Calculated properties

When USrBa2O6 [P2_1/c] is calculated with r²SCAN, the calculated bandgap is 2.5 eV.

When PuMnBa2O6 [Fm-3m] is calculated with r2SCAN+U, the mean atomic volume is 15 Å^3/atom.